Computed values

compound; system; method; remark; lower limit of log10 of the uptake rate on O-covered Ru over that on SiOCH (250 °C); lower limit of log10 of the uptake rate on O-covered Ru over that on SiOCH (350 °C); upper limit of log10 of the uptake rate on O-covered Ru over that on SiOCH (250 °C); upper limit of log10 of the uptake rate on O-covered Ru over that on SiOCH (350 °C)
Ru(0001), with a quarter layer of O in hcp hollows (2×2) versus methylated amorphous SiO2 (a model of SiOCH), with 2.8 Si-CH3 and 1.4 OH per nm²; initial uptake of tricarbonyl(2,3-dimethylbutadiene)ruthenium with no inhibitor, precursor at 10 Pa; transition-state theory on optB88-vdW//r²SCAN+rVV10 (no better than guessing on published processes); "r2SCAN+rVV10 missed its lab check on sticking probabilities; first steps on ideal surfaces, not a film's selectivity; one patch of a glass that a learned potential made; the limits are for a further step that takes 1 s or no time; the slab may have a lower form; this approach missed its lab check on selectivity; uptake on O-covered Ru may be too high; uptake on SiOCH may be too low"; 9.7; 9.2; 11.5; 11.7